Formula  System  Functional  Remark  Result
otherwise H-covered Si(111)  reaction SiH3Cl(g) → SiH3* + Cl* (dissociative adsorption) at two neighbouring top atoms (bare Si and bare Si), 1.15 nm² cell  transition-state theory on RPBE//r2SCAN+rVV10  r2SCAN+rVV10 missed its lab check on barriers  base-10 logarithm of the per-site rate (s⁻¹, per free site) of barrier crossing from the gas at 1 Torr and 400 °C -1.0; base-10 logarithm of the per-site rate (s⁻¹, per free site) of barrier crossing from the gas at 1 Torr and 600 °C -0.2; base-10 logarithm of the per-site rate (s⁻¹, per free site) of barrier crossing from the gas at 1 Torr and 800 °C 0.3; base-10 logarithm of the per-site rate (s⁻¹, per free site) of barrier crossing from the gas at 1 Torr and 1000 °C 0.7
a-SiO2 with 4.1 OH/nm²  etch step (*O)3SiF + HF(g) → (*O)2SiF2 + *OH (HF breaking the Si-O back bond), Si site with initial d(Si–F) = 1.58 Å and d(Si–O) = 1.60, 1.61, 1.63 Å, 1.45 nm² supercell  transition-state theory on RPBE//r2SCAN+rVV10  r2SCAN+rVV10 missed its lab check on barriers; one patch of a glass that a learned potential made; one site of one small amorphous model; the reference surface relaxed to a lower form; the surface is metastable, as it has a lower form  log10 of the rate per empty site in s⁻¹ for gas-phase reactant at 1 Torr crossing the barrier at 25 °C -16.7; log10 of the rate per empty site in s⁻¹ for gas-phase reactant at 1 Torr crossing the barrier at 250 °C -8.5; log10 of the rate per empty site in s⁻¹ for gas-phase reactant at 1 Torr crossing the barrier at 600 °C -4.1